Simulation summary

Within ωB97M-V//r2SCAN+rVV10, Al(iBu)3 adsorbed on α-cristobalite SiO2(101) with 4.9 single silanols per nm² (coverage 0.61 per nm², intact) (remark: the same calculation in r2SCAN+rVV10 missed its lab check) is found to have an E$_{slab}$+ads − E$_{slab}$ − E$_{ads}$,free of -1.47 eV.